Simulation summary

Q: What does DFT (r2SCAN) give for In7PAs4Sb2 (R3m)?
A: The formation energy is -0.3 eV per atom.

Task: estimate the v2-sregTM result for Co2ILa2 (P-6m2, No. 187).
Answer: density of states within about 0.2 eV of the Fermi level 0.829 states/eV per atom

Q: What does BLYP give for B1 cadmium(II) oxide (+2.4% (001) biaxial strain, out-of-plane dimension fixed)?
A: The density of states within about 0.2 eV of the Fermi level is 0.299 states/eV per atom, the mean Fermi velocity is 2.027 10⁵ m/s, the energy relative to the unstrained cell is 12.89 meV/atom and the mean in-plane stress, positive in tension is 5.488 GPa.

Q: What does DFT (r2SCAN) give for CuAl2SbSe2 (I-4m2)?
A: The lowest optical phonon at the zone centre (negative if imaginary) is 69.47 cm⁻¹, the mean lattice thermal conductivity at 300 K is 7.091 W/(m K), the lattice thermal conductivity across the c axis at 300 K is 8.180 W/(m K) and the mean lattice thermal conductivity at 300 K with a single isotope of each element is 7.163 W/(m K).

Task: estimate the PBEsol+SOC result for Al3Co2Ni (P4/mmm, No. 123).
Answer: density of states within about 0.2 eV of the Fermi level 0.600 states/eV per atom

Task: estimate the vdW-DF2 result for BrCdHO (P63mc, No. 186).
Answer: calculated band gap 1.2 eV

Task: estimate the DFT (PBEsol) result for Au5Fe (Cmmm, No. 65) (at the lattice parameters of PdAu5) (remark: without LO-TO splitting).
Answer: highest zone-center phonon frequency 163 cm⁻¹

Q: What does PET-MAD-S 1.6 (machine-learned potential) give for Ga2GeTe (I-42d, No. 122)?
A: The elastic constant C44 is 39.06 GPa, the Poisson's ratio (Hill average) is 0.271, the longitudinal speed of sound in a polycrystal is 4.191 km/s, the transverse speed of sound in a polycrystal is 2.349 km/s and the elastic Debye temperature is 261.4 K.

Task: estimate the hybrid DFT (HSE06) result for Ni10SnSi (C2/m) (remark: doubtful: the cell isn't fully relaxed).
Answer: volume 12 Å³ per atom

Task: estimate the PET-OMAD-S (machine-learned potential) result for Al4As3GaN2 (R3m, No. 160).
Answer: bulk modulus 87 GPa

Task: estimate the DFT (r2SCAN) result for AsNiSc (F-43m, No. 216) (at the lattice parameters of ScPdAs).
Answer: net magnetic moment 0.0 μB per atom

Q: What does DFT (PBEsol) give for B4V (Immm, No. 71)?
A: The bulk modulus is 268 GPa.